{"formula": "Se2Ti6Zn", "sg": "P-62m", "xc": "r²SCAN", "ε2 at 0.5 eV excluding the intraband (Drude) term": 64, "ε2 at 0.75 eV excluding the intraband (Drude) term": 62, "ε2 at 1 eV excluding the intraband (Drude) term": 45, "ε2 at 1.25 eV excluding the intraband (Drude) term": 40, "ε2 at 1.5 eV excluding the intraband (Drude) term": 32, "ε2 at 2 eV excluding the intraband (Drude) term": 20}